Simulation summary

Q: What does harmonic transition-state theory on RPBE//rev-vdW-DF2 give for the F-transfer step from adsorbed CF4 to the Mo(110) surface, CF4* → CF3* + F*?
A: The log10 of the forward rate constant in s⁻¹ at 200 °C is -0.9, the log10 of the forward rate constant in s⁻¹ at 300 °C is 1.5, the log10 of the forward rate constant in s⁻¹ at 400 °C is 3.2, the base-10 logarithm of the per-site reverse rate constant in s⁻¹ at 300 °C and unit coverages is -7.9 and the reactive sticking coefficient at 300 °C (log10) is -13.9.

Task: estimate the harmonic transition-state theory on r2SCAN+rVV10//rev-vdW-DF2 result for the dissociation step *Ru(PF2)(PF3) → *Ru(PF2) + *PF3 on the (0001) facet of Ru (remark: the same calculation in rev-vdW-DF2 missed its lab check on barriers).
Answer: log10 of the forward rate constant in s⁻¹ at 200 °C 8.3, log10 of the forward rate constant in s⁻¹ at 300 °C 9.1, log10 of the forward rate constant in s⁻¹ at 400 °C 9.7 and base-10 logarithm of the per-site reverse rate constant in s⁻¹ at 300 °C and unit coverages 9.8